First-principles data

## Si self-diffusion along the Σ3 (111)[1-10] symmetric tilt grain boundary in diamond-cubic Si, q = 0
r²SCAN results
remark: not checked against measurements
silicon vacancy formation energy: 3.90 eV
formation energy of the Si self-interstitial atom (SIA): 3.77 eV